Simulation summary

With transition-state theory on optB88-vdW//r2SCAN+rVV10 (no better than guessing on published processes), we obtain for the initial uptake of bis(ethylcyclopentadienyl)ruthenium after the inhibitor 1,2,4-triazole (100 Pa; a layer with a one-molecule gap in each cell wherever it stays) on bare Ru(0001) versus methylated amorphous SiO2 (a model of SiOCH), with 2.8 Si-CH3 and 1.4 OH per nm² (precursor at 10 Pa) (remark: r2SCAN+rVV10 missed its lab check on sticking probabilities; first steps on ideal surfaces, not a film's selectivity; one patch of a glass that a learned potential made; the slab may have a lower form; this approach missed its lab check on selectivity; uptake on Ru(0001) may be too high; uptake on SiOCH may be too high) a log10 of the relative uptake rate on Ru(0001) versus SiOCH at 250 °C of 14.4 and a log10 of the relative uptake rate on Ru(0001) versus SiOCH at 350 °C of 11.4.